Calculated properties

- AsCa4Mg2Sb3 [Cm]: WC formation energy -0.99 eV per atom
- fergusonite LuO4Ta [C2/c]: PBEsol formation energy -3.29 eV per atom